Simulation summary

DFT-r2SCAN gives the Sc-Pd-Au-In compound Sc₃PdAuIn₃ [P6̄] a small-sphere absorption in water over the 400–700 nm range of 18 μm²/μm³ and a small-sphere absorption in water over the 700–1350 nm range of 4.6 μm²/μm³.
DFT-r2SCAN predicts that the Nb-Ru-Pd compound Nb₂RuPd₆ [C2/m] has an enthalpy of formation of -0.32 eV atom⁻¹.
DFT-r2SCAN predicts that K₃P₆N₁₁ [P4₁32] has a mean K Bader volume of 21.7 Å3, a mean P Bader volume of 3.4 Å3 and a mean N Bader volume of 17.6 Å3.
DFT-r2SCAN predicts that Am₂PoO₂ [I4/mmm] has an absolute local spin moment on Am including SOC of 5.33 μB, an absolute local spin moment on Po including SOC of 0.18 μB and a total m_s (with SOC) of 11.82 μB per formula unit.